[PBEsol on HSE06 geometries] B1 MgO, nitrogen dopant on an oxygen site next to a lithium dopant on a magnesium site (N_O–Li_Mg), charge +1, spin 1/2, about C1 symmetry, nucleus: O with 1 N at 1.44 Å, 1 Li at 1.92 Å and 3 Mg at 1.99 to 2.28 Å, 1.44 Å from the atom with the most spin (remark: this charge is never the stable one): ¹⁷O isotropic hyperfine coupling constant = -5.90 MHz, anisotropic ¹⁷O hyperfine coupling constant b (A∥ = a + 2b) = -27.2 MHz, ¹⁷O quadrupole coupling constant = -12.4 MHz, spin-up minus spin-down electron count in the atom's Voronoi cell = 0.155 electrons
[PBEsol on HSE06 geometries] alpha-Al2O3, cobalt in an interstitial position (Co_i), charge 0, spin 1/2, about C1 symmetry, nucleus: O with 4 Al at 1.89 to 2.00 Å and 1 Co at 2.24 Å, 2.24 Å from the atom with the most spin (remark: this charge is never the stable one): ¹⁷O isotropic hyperfine coupling constant = -35.8 MHz, anisotropic ¹⁷O hyperfine coupling constant b (A∥ = a + 2b) = -5.16 MHz, ¹⁷O quadrupole coupling constant = 1.94 MHz, spin-up minus spin-down electron count in the atom's Voronoi cell = 0.030 electrons
[DD-PBE0 on HSE06 geometries] baddeleyite-type HfO2, tantalum dopant on a hafnium site next to a sulfur dopant on an oxygen site (Ta_Hf–S_O), charge 0, spin 1/2, on the O site with 3 Hf at a mean 2.08 Å, about C1 symmetry, nucleus: O with 1 Ta at 2.11 Å and 3 Hf at 2.14 to 2.25 Å, 2.11 Å from the atom with the most spin: ¹⁷O isotropic hyperfine coupling constant = -0.91 MHz, anisotropic ¹⁷O hyperfine coupling constant b (A∥ = a + 2b) = -6.66 MHz, spin-up minus spin-down electron count in the atom's Voronoi cell = 0.057 electrons
[hybrid DFT (HSE06)] HfZrO4 [Pc], N on O's site next to N on O's site, polar orthorhombic phase, Hf and Zr in alternate (001) planes, charge +3, spin 1/2, on the O site with 2 Hf and 1 Zr at a mean 2.11 Å and the O site with 2 Hf and 2 Zr at a mean 2.19 Å, about C1 symmetry, nucleus: O with 2 Hf at 2.04 to 2.15 Å and 1 Zr at 2.18 Å, 2.61 Å from the atom with the most spin: ¹⁷O isotropic hyperfine coupling constant = -9.94 MHz, anisotropic ¹⁷O hyperfine coupling constant b (A∥ = a + 2b) = -3.91 MHz, ¹⁷O quadrupole coupling constant = 1.02 MHz, ηQ = 0.74, spin-up minus spin-down electron count in the atom's Voronoi cell = 0.023 electrons, spin-up minus spin-down s occupation in the atom's PAW sphere = 0.001 electrons
[PBEsol on HSE06 geometries] monoclinic ZrO2, oxygen vacancy next to a gallium dopant on a zirconium site (V_O–Ga_Zr), charge -2, spin 1/2, on the O site with 3 Zr at a mean 2.09 Å, about C1 symmetry, nucleus: O with 3 Zr at 2.04 to 2.18 Å, 3.82 Å from the atom with the most spin: ¹⁷O isotropic hyperfine coupling constant = -5.56 MHz, anisotropic ¹⁷O hyperfine coupling constant b (A∥ = a + 2b) = -0.63 MHz, ¹⁷O quadrupole coupling constant = 0.80 MHz, spin-up minus spin-down electron count in the atom's Voronoi cell = 0.012 electrons
[hybrid DFT (HSE06)] A-La2O3, oxygen vacancy next to a silicon dopant on a lanthanum site (V_O–Si_La), charge +2, spin 1/2, on the O site with 6 La at a mean 2.73 Å, about Cs symmetry, nucleus: O with 1 Si at 1.65 Å and 3 La at 2.65 to 2.84 Å, 5.35 Å from the atom with the most spin, mean of 2 alike: ¹⁷O isotropic hyperfine coupling constant = -6.67 MHz, anisotropic ¹⁷O hyperfine coupling constant b (A∥ = a + 2b) = -1.28 MHz, ¹⁷O quadrupole coupling constant = -3.10 MHz, ηQ = 0.24, spin-up minus spin-down electron count in the atom's Voronoi cell = 0.041 electrons, spin-up minus spin-down s occupation in the atom's PAW sphere = 0.001 electrons
[hybrid DFT (HSE06)] wurtzite ZnO [P63mc], Cu on Zn's site next to S on O's site, charge +2, spin 1/2, about C1 symmetry, nucleus: O with 1 Cu at 1.82 Å and 3 Zn at 1.97 to 2.03 Å, 1.82 Å from the atom with the most spin, mean of 2 alike: ¹⁷O isotropic hyperfine coupling constant = -19.3 MHz, anisotropic ¹⁷O hyperfine coupling constant b (A∥ = a + 2b) = -14.8 MHz, ¹⁷O quadrupole coupling constant = -1.43 MHz, ηQ = 0.62, spin-up minus spin-down electron count in the atom's Voronoi cell = 0.081 electrons, spin-up minus spin-down s occupation in the atom's PAW sphere = 0.003 electrons
[r²SCAN on HSE06 geometries] bixbyite In2O3, gallium dopant on an indium site next to an aluminum dopant on an indium site (Ga_In–Al_In), charge +1, spin 1/2, on the In site with 6 O at a mean 2.18 Å and the In site with 6 O at a mean 2.19 Å, about C1 symmetry, nucleus: O with 1 Al at 2.05 Å, 1 Ga at 2.06 Å and 2 In at 2.30 to 2.36 Å, 2.53 Å from the atom with the most spin (remark: in a test radical the isotropic part was over 25% off the all-electron value): ¹⁷O isotropic hyperfine coupling constant = -22.4 MHz, anisotropic ¹⁷O hyperfine coupling constant b (A∥ = a + 2b) = -22.3 MHz
[r²SCAN on HSE06 geometries] rutile GeO2 [P42/mnm, no. 136], germanium vacancy next to an arsenic dopant on a germanium site (V_Ge–As_Ge), charge -2, spin 1/2, about C1 symmetry, nucleus: O with 2 Ge at 1.91 to 1.92 Å, with the most spin (remark: in a test radical the isotropic part was over 25% off the all-electron value): ¹⁷O isotropic hyperfine coupling constant = -95.6 MHz, anisotropic ¹⁷O hyperfine coupling constant b (A∥ = a + 2b) = -120 MHz
[r²SCAN on HSE06 geometries] ZrSiO4 [I41/amd], Al on Si's site next to N on O's site, charge +3, spin 1/2, about C1 symmetry, nucleus: O with 1 N at 1.16 Å and 2 Zr at 2.44 to 2.65 Å, 1.16 Å from the atom with the most spin (remark: in a test radical the isotropic part was over 25% off the all-electron value): ¹⁷O isotropic hyperfine coupling constant = -20.0 MHz, anisotropic ¹⁷O hyperfine coupling constant b (A∥ = a + 2b) = -44.2 MHz
[r²SCAN on HSE06 geometries] α-quartz SiO2, gallium dopant on a silicon site next to an aluminum dopant on a silicon site (Ga_Si–Al_Si), charge -1, spin 1/2, about C1 symmetry, nucleus: O with 1 Si at 1.58 Å and 1 Al at 1.70 Å, 2.71 Å from the atom with the most spin (remark: in a test radical the isotropic part was over 25% off the all-electron value): ¹⁷O isotropic hyperfine coupling constant = -3.18 MHz, anisotropic ¹⁷O hyperfine coupling constant b (A∥ = a + 2b) = -6.80 MHz
[DD-PBE0 on HSE06 geometries] zircon-type HfSiO4, titanium dopant on a hafnium site next to silicon on the hafnium site (Ti_Hf–Si_Hf), charge +1, spin 1/2, about C1 symmetry, nucleus: O with 1 Si at 1.68 Å and 1 Hf at 2.16 Å, with the most spin: ¹⁷O isotropic hyperfine coupling constant = -53.2 MHz, anisotropic ¹⁷O hyperfine coupling constant b (A∥ = a + 2b) = -122 MHz, ¹⁷O quadrupole coupling constant = -13.2 MHz, spin-up minus spin-down electron count in the atom's Voronoi cell = 0.785 electrons
[PBEsol on HSE06 geometries] 4H-SiC, oxygen in an interstitial position next to a beryllium dopant on a silicon site (O_i–Be_Si), 4H polytype, charge -1, spin 1/2, on the quasi-cubic site of Si, about Cs symmetry, nucleus: O with 1 C at 1.36 Å, 1 Si at 1.67 Å and 1 Be at 1.78 Å, part of the defect, 1.36 Å from the atom with the most spin: ¹⁷O isotropic hyperfine coupling constant = -8.70 MHz, anisotropic ¹⁷O hyperfine coupling constant b (A∥ = a + 2b) = -16.0 MHz, ¹⁷O quadrupole coupling constant = 7.90 MHz, spin-up minus spin-down electron count in the atom's Voronoi cell = 0.085 electrons
[DD-PBE0 on HSE06 geometries] rutile TiO2 [P42/mnm, no. 136], rhodium dopant on a titanium site (Rh_Ti), charge 0, spin 1/2, about C2h symmetry, nucleus: O with 2 Ti at 1.90 to 1.96 Å and 1 Rh at 2.00 Å, 2.0 Å from the atom with the most spin, mean of 2 alike: ¹⁷O isotropic hyperfine coupling constant = -1.34 MHz, anisotropic ¹⁷O hyperfine coupling constant b (A∥ = a + 2b) = -3.53 MHz, ¹⁷O quadrupole coupling constant = -5.04 MHz, spin-up minus spin-down electron count in the atom's Voronoi cell = 0.013 electrons
[r²SCAN on HSE06 geometries] monoclinic Ga2O3, calcium dopant on a gallium site next to an aluminum dopant on a gallium site (Ca_Ga–Al_Ga), charge 0, spin 1/2, on the Ga site with 6 O at a mean 2.00 Å and the Ga site with 6 O at a mean 2.00 Å, about C1 symmetry, nucleus: O with 3 Ga at 1.84 to 1.96 Å, 2.89 Å from the atom with the most spin (remark: in a test radical the isotropic part was over 25% off the all-electron value): ¹⁷O isotropic hyperfine coupling constant = -11.5 MHz, anisotropic ¹⁷O hyperfine coupling constant b (A∥ = a + 2b) = -10.9 MHz